DFT results

- hydroxylated α-cristobalite SiO2(101) (single silanols, 4.9 OH/nm²), band of the O-H stretch of OH bonded to Al (one mode per cell) at the reacting site after the step Al-O-H* + HfCl4 → Al-O-HfCl3* + HCl (earlier: AlMe3 monomer binds at O-H and loses Me as CH4, then H2O replaces the grafted group's Me with OH, releasing CH4 (twice)), computational cell 1.6 nm² in area: rev-vdW-DF2 (remark: not checked against measurements; the product may have lower forms) IR intensity per cell with the field normal to the surface 30 km/mol
- α-Al2O3(0001) (hydroxylated, bridging OH: 15.3 nm⁻²), band of the O-H stretch of hydrogen-bonded OH bonded to two Al (one mode per cell) at the reacting site after the step O-H* + SiH3(NSi2H6) → O-SiH3* + disilazane, computational cell 1.4 nm² in area: GGA-PBEsol (remark: not checked against measurements; the product may have lower forms; rough, from few k-points) IIR per cell (in-plane, x + y) 140 km/mol
- (2×1)-reconstructed Si(100) surface with each dimer atom capped by a single H, band of the symmetric C-H stretch of CH3 bonded to C (6 modes per cell) at the reacting site after the step Si-H* + Hf(NEt2)4 → Si-Hf(NEt2)3* + HNEt2, computational cell 1.2 nm² in area: r²SCAN+rVV10 (remark: not checked against measurements; the product may have lower forms) IR intensity per cell with the field normal to the surface 24 km/mol
- bare Cu(100), band of the antisymmetric deformation of CH3 bonded to N (3 modes per cell) at the reacting site after the step SiMe3(NMe2) → SiMe3* + NMe2*, 1.0 nm² cell: rev-vdW-DF2 (remark: not checked against measurements; the product may have lower forms) IR intensity per cell with the field normal to the surface 2.3 km/mol
- InGaZnO4 (amorphous, surface OH: 6.9 nm⁻²), band of the symmetric Si-C stretch of CH3 bonded to Si (one mode per cell) at the reacting site after the step O-H* + SiMe3(NMe2) → O-SiMe3* + HNMe2, computational cell 1.2 nm² in area: GGA-PBEsol (remark: not checked against measurements; one small patch, and a learned potential made the glass; the product may have lower forms; rough, from few k-points) IIR per cell (in-plane, x + y) 0.5 km/mol
- (-111) facet of monoclinic HfO2 hydroxylated to 2.3 terminal and 2.3 bridging OH sites per nm², band of the O-H stretch of hydrogen-bonded OH bonded to two Hf (one mode per cell) at the reacting site before the step O-H* + InMe3 → O-InMe2* + CH4, computational cell 1.3 nm² in area: r²SCAN+rVV10 (remark: not checked against measurements) IR intensity per cell with the field normal to the surface 38 km/mol
- β-Si3N4(0001) functionalized with NH2 at 6.0/nm² and NH at 6.0/nm², band of the skeletal bend at C bonded to Mo and O (mixed with the skeletal bend at Mo bonded to five C and N; one mode per cell) at the reacting site after the step Mo(CO)6 → Mo(CO)5* + CO, computational cell 1.5 nm² in area: rev-vdW-DF2 (remark: not checked against measurements; the product may have lower forms) IR intensity per cell with the field normal to the surface 0.1 km/mol
- Ru(0001) covered by a quarter monolayer of hcp-hollow O in a (2×2) structure, band of the Zn-C stretch of CH2 bonded to C and Zn (one mode per cell) at the reacting site after the step ZnEt2 → ZnEt* + Et*, computational cell 1.0 nm² in area: r²SCAN+rVV10 (remark: not checked against measurements; the product may have lower forms) IR intensity per cell with the field normal to the surface 6.0 km/mol